Simulation summary

amorphous Ga-Zn mixed oxide with a molar Ga-to-Zn ratio of 1:5, Ga atom (bonded to 4 O; 2.40 Å from the defect) at interstitial H (charge -1; as a hydroxyl; nearest metals Zn at 2.3 Å, Zn at 2.3 Å, Ga at 2.4 Å, Zn at 2.4 Å and Zn at 2.6 Å) by HSE06 on r2SCAN geometries (remark: such values missed their lab check; a learned potential made the glass; it may ionize in a larger cell; metals trap two of the electrons, and in HSE06 such forms are almost never as stable as charge +1) → quadrupole coupling C_Q of ⁷¹Ga 13.8 MHz
amorphous Ga-Zn mixed oxide with a molar Ga-to-Zn ratio of 5:1, O atom (bonded to 3 Ga; to 4 Ga without the defect; 2.25 Å from the defect) at an O vacancy (charge +2; the missing O was bonded to 3 Ga; nearest metals Ga at 2.0 Å, Ga at 2.1 Å, Ga at 2.7 Å, Ga at 2.7 Å and Zn at 3.2 Å) by r2SCAN (remark: such values missed their lab check; a learned potential made the glass) → quadrupole coupling C_Q of ¹⁷O 5.15 MHz, field-gradient asymmetry η 0.61
a-Ga₂O₃, Ga atom (bonded to 4 O; 3.29 Å from the defect) at an O vacancy holding one H (charge +1; as H on metal; the missing O was bonded to 3 Ga; nearest metals Ga at 1.9 Å, Ga at 2.2 Å, Ga at 2.2 Å, Ga at 3.2 Å and Ga at 3.4 Å) by r2SCAN (remark: such values missed their lab check; a learned potential made the glass) → quadrupole coupling C_Q of ⁷¹Ga 8.6 MHz, field-gradient asymmetry η 0.82
monoclinic HfO2 in P21/c, La on Hf's site next to Nb on Hf's site, charge -1, spin 1/2, about C1 symmetry, nucleus: La with 7 O at 2.25 to 2.44 Å, part of the defect, 3.34 Å from the atom with the most spin by r2SCAN on HSE06 geometries → net spin on the atom (in its Voronoi cell) 0.002 electrons
reaction Al(C₂H₅)Cl₂* → AlCl₂* + C₂H₅* on Al-terminated D0₂₃-ZrAl₃(110) by harmonic transition-state theory on optB88-vdW//rev-vdW-DF2 (remark: the same calculation in rev-vdW-DF2 missed its lab check on barriers; no saddle was found on the path) → log10 of the forward rate constant in s⁻¹ (200 °C) 9.0, log10 of the forward rate constant in s⁻¹ (300 °C) 9.7, log10 of the forward rate constant in s⁻¹ (400 °C) 10.3, log10 of the backward rate constant in s⁻¹ (300 °C, per site at unit coverages) 11.6, log10 of the reaction probability per collision from the gas (300 °C) 0.0
TiSi₂O₆ (amorphous), one Cl2 molecule, at rest in the lowest-energy site of one cell, centered 2.98 Å from the nearest atom of the pristine glass, shortest contact Cl–O 3.22 Å by r2SCAN+rVV10 (remark: a learned potential made the glass; bonds of the glass change; for the intact gas, which may also react with the glass) → Bader charge of the molecule 0.01 e, bond length in the molecule 1.984 Å, largest displacement of an atom of the glass 0.69 Å, strain energy of the glass 0.08 eV, strain energy that stays once the gas is removed 0.08 eV
CoCp(CO)2 adsorbed on Si-terminated CoSi2(111) precovered with 2.0 (Cp) per nm², 1.49 nm² surface supercell by RPBE//rev-vdW-DF2 (remark: the same calculation in rev-vdW-DF2 missed its lab check on clean surfaces; the search may have missed a lower arrangement of the layer) → adsorption energy (negative if bound) 0.48 eV, change in adsorption energy from the clean surface (positive if weaker) 0.43 eV
α-cristobalite SiO2(101) with 4.9 single silanols per nm², band of the symmetric C-H stretch of CH3 bonded to Si (3 modes per cell) at the reacting site before the step O-SiMe3* + GaMe3 → O-GaMe2* + SiMe4 (earlier: SiMe3(NMe2) binds at O-H and loses NMe2 as HNMe2), 1.6 nm² cell by r2SCAN+rVV10 → mean length of the stretching bonds 1.095 Å, Cartesian force constant between the bond's two atoms (along the bond) 30.0 eV/Å²
AlN, B–N complex (B_Al–Nᵢ), charge +2, Cs symmetry, local vibrational mode: the 3rd highest of 5 by r2SCAN → share of the mode's kinetic energy (on the defect's B) 0.27, share of the mode's kinetic energy (on an N 1.47 Å from the defect's B, the higher in share of 2 such) 0.19, share of the mode's kinetic energy (on an N 1.47 Å from the defect's B, the lower in share of 2 such) 0.19, share of the mode's kinetic energy (on the defect's N) 0.14, share of the mode's kinetic energy (on an N 1.42 Å from the defect's N, the higher in share of 2 such) 0.08, share of the mode's kinetic energy (on an N 1.42 Å from the defect's N, the lower in share of 2 such) 0.07
amorphous In-Ga mixed oxide with a molar In-to-Ga ratio of 2:1, Ga atom (bonded to 6 O; 3.42 Å from the defect) at an O vacancy (charge 0; the missing O was bonded to 2 In and 2 Ga; nearest metals Ga at 1.6 Å, Ga at 1.7 Å, In at 2.6 Å, In at 2.8 Å and Ga at 3.4 Å) by HSE06 on r2SCAN geometries (remark: such values missed their lab check; a learned potential made the glass; includes a lasting rearrangement of the glass) → quadrupole coupling C_Q of ⁷¹Ga 7.1 MHz
the aqueous oxidation of the Si-B bond of SiH2(OH)-BH3⁻ (a cluster model of boron-doped silicon) by peracetic acid with HF, 3 further explicit waters, etchant at 1 mol/L, its parts already together, one-step oxidation by B3LYP-D4/C-PCM (remark: this method missed its lab check; another of the molecules may react from a side branch more easily) → Gibbs energy rise at 25 °C (between the two points that set ωB97M-V's barrier) 71.2 kJ/mol
hydrogen-passivated Si₀.₅Ge₀.₅(100)-2×1 surface (one H on each dimer atom), Cl atom (in Cl3In; bonded to In, and to Si of the surface) of reacted InCl3 (inserted into a surface Ge-Si bond), adsorbed at a surface density of 0.82 × 10¹⁴ per cm² by r2SCAN ΔSCF on r2SCAN+rVV10 geometries (remark: not checked against measurements; one random arrangement of the alloy; other products may be lower) → core-level Cl 2p3/2 binding-energy shift (relative to Cl bonded to In in gaseous InCl3) -1.56 eV, initial-state part of the Cl 2p3/2 shift (relative to Cl bonded to In in gaseous InCl3) 0.34 eV, final-state (screening) part of the Cl 2p3/2 shift (relative to Cl bonded to In in gaseous InCl3) -1.90 eV
In(OH)₂(H₂O)-OGa(OH)₂(H₂O) cluster (model of an In-, Ga-, Zn- or Sn-based oxide such as IGZO or ITO) undergoing In-O bond cleavage by H₃PO₄ in aqueous solution, pathway with the entering group first bound to the metal, at 1 M etchant with 3 more explicit waters by ωB97M-V/C-PCM//B3LYP-D4 (remark: this method missed its lab check; includes the metal's uptake of water; the metal may hold too few waters; forms with a further bridge, which can be much lower, were left out) → Gibbs energy of the first transition state relative to the separated reactants (In-O forms, 25 °C) -81.3 kJ/mol, Gibbs energy of the intermediate relative to the separated reactants (with the bond whole and a new group other than water on the metal, 25 °C) -120.7 kJ/mol, Gibbs energy of the second transition state relative to the separated reactants (In-O breaks, 25 °C) -81.3 kJ/mol, Gibbs energy of the product complex relative to the separated reactants (25 °C) -113.7 kJ/mol
clean (100) face of germanium with p(2×2)-ordered buckled dimers, band of the antisymmetric C-H stretch of CH3 bonded to N (2 modes per cell) at the reacting site after the step SiMe3(NMe2) → SiMe3* + NMe2*, 1.3 nm² supercell by r2SCAN+rVV10 (remark: the product may have lower forms) → mean length of the stretching bonds 1.094 Å, Cartesian force constant between the bond's two atoms (along the bond) 29.1 eV/Å²
zinc-blende SiC, substitutional Zn on the Si site (Zn_Si), 3C polytype, charge +1, spin 3/2, about Td symmetry, nucleus: C with 4 Si at 1.89 Å, 2.95 Å from the atom with the most spin, mean of 12 alike by PBEsol on HSE06 geometries → isotropic ¹³C hyperfine coupling a 2.35 MHz, axial ¹³C hyperfine coupling b (A∥ = a + 2b) 1.80 MHz, net spin on the atom (in its Voronoi cell) 0.051 electrons
Rh at the Cu(111)/TiN(111) coincidence interface with N-terminated TiN, substitutional solute on the Cu sublattice at 0.8 Å from the interfacial plane, 0.66 nm² per solute, 4:3 supercell matching, rotation 30°, in-plane strain in TiN of -2.4% and -2.4% by r2SCAN (remark: not checked against measurements; an idealized interface, with no sites tried inside the TiN) → segregation energy from a substitutional site in bulk Cu (negative if bound) 0.38 eV
protonolysis reaction SiH₃N(CH₃)₂(g) + (CH₃)₂NNH₂(g) → SiH₃NHN(CH₃)₂(g) + HN(CH₃)₂(g) by PW6B95-D3(BJ)//ωB97X-D3(BJ) → reaction enthalpy at 298 K -1.4 kJ/mol
GaAs, substitutional Ir on the Ga site (Ir_Ga), charge +1, spin 1/2, about C3v symmetry, nucleus: As with 4 Ga at 2.45 to 2.46 Å, 6.14 Å from the atom with the most spin, mean of 3 alike by r2SCAN on HSE06 geometries (remark: sensitive to the k-mesh) → quadrupole coupling eQVzz/h of ⁷⁵As 13.3 MHz, net spin on the atom (in its Voronoi cell) 0.016 electrons
amorphous In-Ga-Zn-O (In:Ga:Zn = 3:1:2), O atom (bonded to 1 In, 1 Ga and 1 Zn; 3.03 Å from the defect) at an O vacancy with one H 2.3 Å away (charge -1; as H on metal; the missing O was bonded to 3 In and 1 Ga; the metals nearest to the vacant site are Ga at 1.8 Å, In at 2.1 Å, In at 2.3 Å, In at 2.7 Å and Zn at 3.0 Å) by r2SCAN (remark: such values missed their lab check; a learned potential made the glass; the structure isn't a minimum in HSE06; it may ionize in a larger cell; metals trap two of the electrons, and in HSE06 such forms are almost never as stable as charge +1) → quadrupole coupling C_Q of ¹⁷O 5.09 MHz, field-gradient asymmetry η 0.40
α-quartz GeO₂, substitutional Pt on the Ge site (Pt_Ge) by r2SCAN with HSE06 band edges (remark: such peaks were too low in GaN) → emission peak if radiative (electron capture at charge +1) 2.35 eV
[Ga(C₂H₈N₂)₃]3+ cation in aqueous media, octahedral, singlet, ligand bound by 6 amine N; ligand, in any protonation state: ethylenediamine by B3LYP-D4/C-PCM with no outer waters → bond length from Ga to the ligand's amine N 2.108 Å
amorphous In-Ga mixed oxide with a molar In-to-Ga ratio of 1:5, O atom (bonded to 3 Ga; 3.23 Å from the defect) at an O vacancy (charge +2; the missing O was bonded to 1 In and 2 Ga; nearest metals Ga at 2.2 Å, In at 2.3 Å, Ga at 2.7 Å, Ga at 2.9 Å and Ga at 3.3 Å) by r2SCAN (remark: such values missed their lab check; a learned potential made the glass) → quadrupole coupling C_Q of ¹⁷O 4.10 MHz, field-gradient asymmetry η 0.32
wurtzite GaN in P63mc, Ca on Ga's site next to interstitial H, charge +1, spin 1/2, about C1 symmetry, nucleus: Ca with 4 N at 2.20 to 2.28 Å, part of the defect, 2.28 Å from the atom with the most spin by PBEsol on HSE06 geometries → quadrupole coupling eQVzz/h of ⁴³Ca -1.26 MHz, net spin on the atom (in its Voronoi cell) 0.026 electrons
α-Al₂O₃, substitutional Be on the Al site (Be_Al), charge +1, spin 1, about C1 symmetry, nucleus: Al with 6 O at 1.84 to 2.02 Å, 1.98 Å from the atom with the most spin by HSE06 (remark: the isotropic part lacks core polarization) → principal ²⁷Al hyperfine value (smallest in size) -11.2 MHz, principal ²⁷Al hyperfine value (middle in size) -11.5 MHz, principal ²⁷Al hyperfine value (largest in size) -12.7 MHz
NbN in #187, one O atom captured by the N monovacancy by RPBE on rescaled r2SCAN geometries (remark: not checked against measurements) → log10 of the vacancies per host atom needed to trap half of the O (100 °C) -77.0, log10 of the vacancies per host atom needed to trap half of the O (400 °C) -43.0, log10 of the vacancies per host atom needed to trap half of the O (800 °C) -27.2
interstitial H near the Ge(001)/SiO₂ interface, distance to interface 2 = 1.0 Å, in a-SiO₂, CN(O) = 1 at q = +1, CN(Ge) = 1 at q = -1 by HISS (remark: one site in one model; its rebonding leaves an atom further out short of a bond; the H stays a proton, with its electrons on the stack's own atoms; its depth differs with its charge; the same calculation in HSE06 missed its lab check) → effective correlation energy U (charge 0) -0.57 eV
clean Cu₂O(111) slab, N atom (bonded to 2 C and Hf) of intact adsorbed HfCp(NMe2)3, adsorbed at a surface density of 0.81 × 10¹⁴ per cm² by r2SCAN on r2SCAN+rVV10 geometries (remark: another termination may be more stable; the surface is metastable, as it has a lower form; partly dissociated, with a bond stretched by over 18%) → Bader charge of N (ground state) -1.27 e, Bader charge of N (with the core hole, counting its charge) -1.20 e, adsorbate's gain of Bader electrons with the core hole (which overstates the charge transfer) 0.24
the reaction Ti(Cp)* + H* → Ti* + CpH* on Si/Ti-terminated Ti5Si3(0001) by rev-vdW-DF2 (remark: this method missed its lab check; the program warned about an electronic state; the path's real top is probably higher; only an estimate, as no saddle converged) → activation barrier from the separately adsorbed reactants 2.99 eV
initial intermediate of In-P bond oxidation by H₂O₂ in the InP cluster In(OH)₂(H₂O)-PH₂ in water, 1 further explicit water, etchant at 1 mol/L, multistep oxidation; at this point: with the bond whole and no new group other than water on the metal after the oxidant has split by B3LYP-D4/C-PCM → In-P distance (bond to the leaving group) 2.546 Å
antiferrodistortive TiSrO₃, substitutional Ir on the Ti site (Ir_Ti), charge +1, spin 1, about C1 symmetry, nucleus: Ir with 6 O at 1.88 to 1.98 Å, part of the defect and with the most spin by DD-PBE0 on HSE06 geometries (remark: some of the distortion may be the host's own) → net spin on the atom (in its Voronoi cell) 1.127 electrons
the reaction AlCl3* → AlCl2* + Cl* on Al-terminated Al3Ta(110) precovered with 8.6 CH3 per nm², 1.4 nm² cell by harmonic transition-state theory on RPBE//rev-vdW-DF2 (remark: the layer has a lower arrangement that the search missed; any barrier to entering the layer is left out; no saddle was found on the path; may be too fast, as any rise to the separated fragments isn't counted) → log10 of the reaction probability per collision from the gas (300 °C, if the layer doesn't block it) -31.8
amorphous In-Ga-Zn-O (In:Ga:Zn = 2:1:3), O atom (bonded to 1 Ga and 2 Zn; to 1 In, 1 Ga and 2 Zn without the defect; 3.07 Å from the defect) at two interstitial H from a split H2 (charge 0; as one H on metal and a hydroxyl; the metals nearest to either H are Zn at 1.7 Å, Zn at 1.8 Å, Zn at 2.2 Å, In at 2.6 Å and In at 2.8 Å) by r2SCAN (remark: such values missed their lab check; a learned potential made the glass) → quadrupole coupling C_Q of ¹⁷O 1.93 MHz, field-gradient asymmetry η 0.70